DFT results

crystal & symmetry & case & functional & result \\
\hline
Ge2STe & P21/m & (010) surface, 8.0 Å film & HISS & calculated E_g^dir 1.128 eV \\
GaAlS3 & Cmc21 & - & HSEsol & calculated E_g^dir 3.647 eV; reciprocal of the direction-averaged inverse hole effective mass 1.304 m_0 \\
SnTeS4 & C2/m & 2D sheet, 2-layer & r2SCAN+D3(BJ)-ATM+SOC & calculated E_g^dir 1.151 eV \\
Sc2CrH6 & Fm-3m & (111) surface, 11.2 Å film & PBEsol & calculated E_g^dir 0.786 eV \\